Formula & Symmetry & System & Theory & Remark & Result \\
\hline
BaKSb & #216 & Te-on-Sb substitution, on 1 of 8 sublattice sites & r2SCAN & doubtful: the k-mesh, or the interpolation on it, may be too coarse & average distance from the dopant site to its 8 nearest neighbors 3.641 angstrom; relative change in mean atomic volume 0.028 % \\
PdCo3Ti4 & #166 & (11-20) facet, slab thickness = 6.3 Å & EAM (force field) & - & specific surface energy 1.58 J m-2 \\